Simulation summary

formula & space group & case & method & remark & result \\
\hline
parallel heterobilayer of CdBr2 on InSe with AbbA BcA stacking & - & sites lettered from the bottom, anions in capitals, strained to a common lattice & optB86b-vdW & not checked against measurements & dipole potential step (upper vacuum relative to lower vacuum) 62.5 mV; interlayer C-mode frequency (rigid-layer approximation) 12.8 cm⁻¹; layer-breathing mode (LBM) frequency for rigid layers 24.8 cm⁻¹ \\
the reaction TaI5(g) + 13/2 SiH3Cl(g) → TaSi2(s) + 5/4 SiI4(g) + 13/4 SiH2Cl2(g) + 13/2 H2(g) & - & - & optB88-vdW//rev-vdW-DF2 & this method missed its lab check, putting depositions too far uphill & E_elec(products) − E_elec(reactants) -1.34 eV; reaction free energy at 200 °C with each gas at 1 bar -3.05 eV; reaction free energy at 300 °C with each gas at 1 bar -3.36 eV; reaction free energy at 400 °C with each gas at 1 bar -3.69 eV \\
In-Ga-Zn oxide (amorphous, 1:3:2 metal atomic ratio) & - & Ga atom (bonded to 5 O at 1.85 to 2.07 Å), defect-free, quenched sample 4 & HSE06 on r2SCAN geometries & such values missed their lab check; a learned potential made the glass & ⁷¹Ga C_Q -16.2 MHz \\
single Pb adatom on a free-standing pristine InSe monolayer & - & - & RPBE on r2SCAN+rVV10 geometries & not checked against measurements & barrier to cross the sheet from its landing position 2.23 eV \\
a-InGaZnO4 (low density, 4.75 g/cc) & - & Ga atom (bonded to 4 O at 1.80 to 1.88 Å) (the higher in coupling of 2 such), defect-free, quenched sample 4 & HSE06 on r2SCAN geometries & such values missed their lab check; a learned potential made the glass & ⁷¹Ga C_Q -16.8 MHz \\
appearance of Br⁺ from gaseous SiF2Br under electron impact (co-products: SiF2 + 2 e⁻) & - & - & ωB97M-V//ωB97X-D3(BJ) & not checked against measurements & thermodynamic threshold (T = 0 K) 13.40 eV \\
In-Ga-Zn oxide (amorphous, 1:3:6 metal atomic ratio) & - & O atom (neighbours Zn at 1.86 Å (which has 3 O), Zn at 1.90 Å (4 O), Zn at 1.94 Å (4 O); 2.72 Å from the defect) at an O vacancy holding one H (charge -1; as H on metal; the missing O was bonded to 1 In, 1 Ga and 1 Zn; nearest metals Ga at 2.1 Å, Zn at 2.3 Å, Zn at 3.1 Å, In at 3.4 Å and Zn at 3.5 Å) & LAK on r2SCAN geometries & such values missed their lab check; a learned potential made the glass; it may ionize in a larger cell; metals trap two of the electrons, and in HSE06 such forms are almost never as stable as charge +1 & oxygen-17 quadrupolar coupling C_Q 4.08 MHz; quadrupole asymmetry parameter η 0.27 \\
the gas-phase oxidative addition MoBr4 + Si2H6 → Mo(SiH3)2Br4 & - & - & ωB97X-D3(BJ) & - & change in entropy from reactants to products at 298 K and 1 bar -182.5 J/(mol K); ΔZPE_rxn 13.3 kJ mol⁻¹ \\
reaction RhCp(CO)2* + O* → Rh(cyclo[CCHCHCHCH])(CO)2* + OH* on Rh(211) & - & - & r2SCAN+rVV10//rev-vdW-DF2 & the same calculation in rev-vdW-DF2 missed its lab check; a bond is so stretched that an adsorbate may be little more than its pieces; the barrier may be far too high, as the path may not begin at the reactant's lowest pose; the slab's lower magnetic state isn't used & activation energy relative to the separately adsorbed reactants 1.54 eV \\
gas-phase reaction Ir(iPr-amd)(chd) + NH3 → Ir(NH2)(chd) + HiPr-amd & - & chd: 1,3-cyclohexadiene, iPr-amd: N,N'-diisopropylacetamidinato & transition-state theory on PBE0-D3(BJ)//ωB97M-V & not checked against measurements; the saddle lies below the separated products; the barrier from the reactants' complex may be much higher & log10(k′/s⁻¹), with k′ the pseudo-first-order rate constant at 100 Pa co-reactant and 200 °C -1.6; log10(k′/s⁻¹), with k′ the pseudo-first-order rate constant at 100 Pa co-reactant and 300 °C -1.0; log10(k′/s⁻¹), with k′ the pseudo-first-order rate constant at 100 Pa co-reactant and 400 °C -0.6 \\
Si dangling bond (backed by two N and one O) with added H near the interface of Si4O5N2 on Si(001) & - & 4.1 Å into the amorphous Si4O5N2 from interface 1 & r2SCAN & one site in one model; a lower structure may be missing; not checked against measurements & dissociation energy for release of a free H atom, defect charge q = 0 in both initial and final states 2.96 eV; H detachment energy to a free atom (electron chemical potential at the Si valence band top, positive if bound) 2.96 eV; binding energy Eb with respect to a free H atom (EF at Si mid-gap, Eb > 0 if bound) 2.96 eV; dissociation energy to release a free H atom with the Fermi level at the CBM of Si (positive if bound) 2.96 eV \\
gas-phase dissociative electron attachment e⁻ + Ta(NEt)F3 → TaF3⁻ + NEt & - & - & ωB97M-V//ωB97X-D3(BJ) & not checked against measurements & thermodynamic threshold (T = 0 K) 4.93 eV \\
β-Si3N4(0001) surface terminated with 6.0 NH2 and 6.0 NH per nm² & - & band of the N-H stretch of hydrogen-bonded NH2 bonded to two Si (the higher in wavenumber of 2 such; one mode per cell) at the reacting site before the step N-MoCl4* + NH3 → N-MoCl3(NH2)* + HCl (earlier: MoCl5 binds at N-H and loses Cl as HCl; one surface proton had also moved), 1.5 nm² cell & r2SCAN+rVV10 & - & average length of the stretching bonds 1.034 Å; bond-parallel Cartesian force constant k∥ between the two bonded atoms 32.9 eV/Å²; hydrogen-to-nitrogen distance in the hydrogen bond 1.91 Å \\
chlorinated monoclinic HfO2(-111), with 9.2 Cl per nm² & - & top Hf atom (originally bonded to 4 O and 3 Cl) carrying 2 CH3 (the surface has 2 Cl fewer), 1.31 nm² cell & r2SCAN+rVV10 & includes the strain of a crowded layer & atoms-in-molecules (AIM) Bader charge of Hf 2.36 e; total Bader charge of the ligands -0.99 e; outward atomic displacement of Hf 2.90 Å; shortest bond length between the Hf atom and the surface 2.41 Å; Nb(Hf–surface), remaining 4 \\
gas-phase reaction between MoO2F2 and SiF2 yielding the insertion product MoO2(SiF3)F & - & - & collision theory for hard spheres 5 Å across & not checked against measurements; no saddle was found, and the real rate may be far lower; may be far slower at low pressure & base-10 logarithm of an upper limit to the limiting high-pressure rate constant k∞ in cm³ molecule⁻¹ s⁻¹ at 100 °C -9.5; base-10 logarithm of an upper limit to the limiting high-pressure rate constant k∞ in cm³ molecule⁻¹ s⁻¹ at 200 °C -9.4; base-10 logarithm of an upper limit to the limiting high-pressure rate constant k∞ in cm³ molecule⁻¹ s⁻¹ at 300 °C -9.4; base-10 logarithm of an upper limit to the limiting high-pressure rate constant k∞ in cm³ molecule⁻¹ s⁻¹ at 400 °C -9.4 \\
bare Ru(0001) & - & H2O adsorbed on a full inhibitor layer of ethanethiol (bound by EtSH → C2H5S* + ½ H2; 6.3 per nm²), 1.57 nm² cell & rev-vdW-DF2//r2SCAN+rVV10 & r2SCAN+rVV10 missed its lab check on layers' densities and losses & energy change on adsorption of the intact molecule (negative if bound) -0.04 eV \\
gaseous Si(OH)(OEt)2 & - & name: diethoxo(hydroxo)silicon & ωB97X-D3(BJ) & - & ZPVE 4.274 eV \\
V & Im-3m & - & HSE06 & not checked against measurements; this method has a lower state, which isn't used & Fermi surface area (both spin channels included) 85.2 Å⁻²; ⟨vF⟩ 5.86 ×10⁵ m/s; DOS at EF 1.31 states/(eV atom) \\
Mo(110) with 0.9 Cl per nm² on its terrace & - & etch step *MoCl2 + *Cl → MoCl3(g) (the Mo is an adatom, and takes Cl from the terrace), 1.12 nm² cell & RPBE//r2SCAN+rVV10 & not checked against measurements & reaction energy to the most stable adsorbed product state found 0.59 eV \\
amorphous Al2O3 with 7.2×10¹⁴ OH/cm² & - & SiH3Cl adsorbed, 1.11 nm² cell & transition-state theory on rev-vdW-DF2//r2SCAN+rVV10 & not checked against measurements; includes a surface proton's move; one patch of a glass that a learned potential made; the slab has a lower form & activation energy of non-dissociative desorption at 250 °C (Arrhenius) 0.76 eV; common logarithm of k_des in s⁻¹ for the molecularly adsorbed species leaving intact at 150 °C 7.9; common logarithm of k_des in s⁻¹ for the molecularly adsorbed species leaving intact at 250 °C 9.7; common logarithm of k_des in s⁻¹ for the molecularly adsorbed species leaving intact at 350 °C 10.9; common logarithm of k_des in s⁻¹ for the molecularly adsorbed species leaving intact at 450 °C 11.7 \\
substitutional Al on the Hf site with a paired O vacancy at the 180° domain boundary on the (010) plane in polar Pca2₁ Hf0.5Zr0.5O2 & - & with the tetragonal pattern reversed and the polar layers in register, which is locally Pbca, cations ordered in planes that alternate along c, charge +1, defect at (0, 0, 0) and (0.25, -0.25, -0.25) of the non-polar parent's cell, 3-fold O site, one defect per 53 Å² of wall, wall moving with oxygen crossing the cation plane & r2SCAN on r2SCAN+rVV10 geometries & not checked against measurements; a well on the path isn't counted; uncorrected for its images' field, which can attract the wall & overall migration barrier of the domain wall past the defect in the easier direction 0.982 eV; highest overall energy barrier for domain-wall motion past the defect in the harder direction 1.662 eV \\
amorphous Ga-Zn mixed oxide with a molar Ga-to-Zn ratio of 1:5 & - & Zn atom (neighbours O at 1.97, 2.03 and 2.30 Å; H at 1.56 Å; nearest metal Zn at 2.70 Å; 1.56 Å from the defect) at interstitial H (charge -1; as H on metal; nearest metals Zn at 1.6 Å, Zn at 2.7 Å, Zn at 2.8 Å, Zn at 3.0 Å and Zn at 3.2 Å) & LAK ΔSCF on r2SCAN geometries & not checked against measurements; a learned potential made the glass; usually not the lowest form at this charge; includes a lasting rearrangement of the glass; without the cell's charged background, about 0.2 eV higher per unit of positive charge & ΔBE(Zn 2p) relative to the Zn mean in the defect-free film 0.32 eV \\
initially clean rutile TiO2(110) with 2.6 adsorbed HF molecules per nm² & - & 1.15 nm² cell & rev-vdW-DF2//r2SCAN+rVV10 & a rebuilt layer, which a real surface needn't reach; sensitive to the slab's thickness & surface-modification-induced change in vacuum level relative to the electrostatic potential at the slab center 0.07 eV \\
diamond cubic silicon & - & H(i) center & r2SCAN & may be far off, from a poor partition & Bader charge of the H atom in charge state +1 -0.79 e; Bader charge of the H atom in charge state -1 -0.55 e \\